DFT results

At the r2SCAN level, AlB2-type Al2Th (remark: another defect is cheaper) shows a minimum swap energy ΔE_swap over pairs of unlike atoms of 4.74 eV.
According to r2SCAN, orthorhombic C3TaZr2 in Immm has a heat of formation of -0.93 eV/atom.
According to LDA, trigonal C2HfSc3 in P-3m1 (remark: the magnetic order is undecided) has a site magnetic moment (max.) of 0.32 μB, a magnetic polarization J of 0.07 T, an abs((N_↑ − N_↓)/(N_↑ + N_↓)) at EF of 1 % and a ferromagnetic stabilization energy relative to the lowest competing magnetic order of 0.0 meV per magnetic atom.
According to r2SCAN, orthorhombic NiZr3 in Pnma has an elastic shear modulus of 36 GPa and a Young modulus of 96 GPa.
According to r²SCAN+rVV10, cubic Mo4Se8Si in F-43m has a net magnetization of 0.00 μ_B/atom.
At the r2SCAN level, orthorhombic BaCuSe3Y in Pnma shows an electronic contribution to the dielectric constant from r2SCAN of 6.47.
At the r2SCAN level, orthorhombic CdMgO5Zn3(130) in Pna2_1 shows a surface formation energy of 1.14 J m-2.
According to HSE06, rhombohedral INa2O6Sc in R-3 has a calculated VBM–CBM gap of 4.29 eV.